LAK on r2SCAN geometries predicts that an O atom (bonded to 2 In and 2 Ga at 1.88 to 2.51 Å) in a-InGaZnO (In:Ga:Zn = 2:1:1) (quenched structure 4, no defects) (remark: such values missed their lab check; a learned potential made the glass; the sign means little, as η is near 1) has an electric quadrupole coupling constant C_Q of the O-17 nucleus of -2.61 MHz.
LAK on r2SCAN geometries predicts that an O atom (bonded to 2 Ga and 2 Zn; 3.59 Å from the defect) at interstitial H (charge -1; as a hydroxyl; nearest metals Zn at 2.3 Å, Ga at 2.5 Å, Zn at 2.8 Å, Ga at 2.9 Å and Ga at 3.2 Å) in amorphous InGaZnO4 (remark: such values missed their lab check; a learned potential made the glass; it may ionize in a larger cell; metals trap two of the electrons, and in HSE06 such forms are almost never as stable as charge +1; includes a lasting rearrangement of the glass) has an electric quadrupole coupling constant C_Q of the O-17 nucleus of -2.65 MHz.
r²SCAN gives an O atom (bonded to 4 In; 3.98 Å from the defect) at an O vacancy (charge +2; the missing O was bonded to 4 In; nearest metals In at 2.2 Å, In at 2.4 Å, In at 2.4 Å, In at 2.7 Å and In at 4.0 Å) in amorphous In2O3 (remark: such values missed their lab check; a learned potential made the glass; the sign means little, as η is near 1) an electric quadrupole coupling constant C_Q of the O-17 nucleus of -0.76 MHz and a quadrupole asymmetry parameter η of 0.91.
LAK on r2SCAN geometries predicts that an O atom (bonded to 1 In and 2 Ga at 1.81 to 2.16 Å) in amorphous In-Ga-Zn oxide (In:Ga:Zn = 2:3:1) (defect-free, quenched sample 2) (remark: such values missed their lab check; a learned potential made the glass) has an electric quadrupole coupling constant C_Q of the O-17 nucleus of 3.85 MHz.